Calculations on KUO3 (space group No. 221) with r2SCAN yield an elastic shear modulus of 72 GPa and a Young's modulus of elasticity of 185 GPa.

With r2SCAN, we obtain for the (001) surface of Sr4HfTi3O12 (space group No. 88) a surface formation energy of 1.2 J/m2.

With r2SCAN, we obtain for AgTi8P4S8 (space group No. 166) a total magnetic moment per atom of 0.0 μB/atom.

Calculations on MgPt (space group P4/mmm) with r2SCAN yield an elastic shear modulus of 67 GPa and a Young's modulus of elasticity of 172 GPa.

Calculations on Ag12RuO4(PO4)3 (space group No. 196) with r2SCAN yield a volume per atom of 14 Å^3/atom.

With r2SCAN, we obtain for Ba3SrHf4O12 (space group No. 229) a formation energy from the elements of -3.7 eV per atom.

With r2SCAN, we obtain for Al3BC3 (space group No. 165) a B0 of 159 GPa. As measured, Al3BC3 (phase not stated) has a bulk modulus of 123 GPa (ceramic).

Calculations on Sr4La3Ge13 (space group Cmcm) with r2SCAN yield a volume per atom of 25 Å^3/atom.

With r2SCAN, we obtain for the (110) surface of CaCdO2 (space group No. 123) a surface formation energy of 0.8 J/m2.

Calculations on CsLi2Bi (space group No. 164) with r2SCAN+rVV10 yield a formation energy from the elements of -0.5 eV per atom.

With r2SCAN+rVV10, we obtain for SrTm2Se4 (space group No. 62) an elastic shear modulus of 33 GPa and a Young's modulus of elasticity of 83 GPa.

With r2SCAN, we obtain for LiZnAlS3 (space group P21) a self-trapping energy for holes of 0.04 eV and a depth of the hole polaron level of 0.48 eV.